| formula | space group | system | theory | remark | isotropic ⁶⁷Zn hyperfine coupling a [MHz] | axial ⁶⁷Zn hyperfine coupling b (A∥ = a + 2b) [MHz] |
|---|---|---|---|---|---|---|
| wurtzite ZnO | #186 | Tc replacing Zn, charge +2, spin 1/2, about Cs symmetry, nucleus: Zn with 4 O at 1.91 to 2.19 Å, 3.02 Å from the atom with the most spin | DD-PBE0 on HSE06 geometries | the ground state is unsure; the isotropic part lacks core polarization | 17.5 | 0.47 |